Computed values

| Formula | Symmetry | System | Functional | Remark | O 1s initial-state CLS (binding-energy scale, perfect-crystal reference) of one atom at a distance of 0.6 Å from the defect centre [eV] | O 1s initial-state CLS (binding-energy scale, perfect-crystal reference) of one atom at a distance of 2.1 Å from the defect centre [eV] | Initial-state O 1s ΔBE referenced to the defect-free host (1 atom, distance to defect center 2.4 Å, algebraic minimum over 2 nonequivalent sites at that distance) [eV] | Initial-state O 1s core-level shift (CLS, binding-energy scale) from pristine bulk for one atom in the shell 2.4 Å from the defect center, higher in value of the shell's 2 site classes [eV] | O 1s initial-state CLS (binding-energy scale, perfect-crystal reference) of one atom at a distance of 3.2 Å from the defect centre [eV] | O 1s initial-state CLS (binding-energy scale, perfect-crystal reference) of one atom at a distance of 3.7 Å from the defect centre [eV] |
|---|---|---|---|---|---|---|---|---|---|---|
| monoclinic HfO2 | P21/c | Ti on Hf's site next to interstitial O, charge -2, on the O site with 3 Hf at 2.04 to 2.14 Å | DFT (r2SCAN) | such values missed their lab check | -1.00 | -0.16 | -1.23 | -0.30 | -0.28 | -0.51 |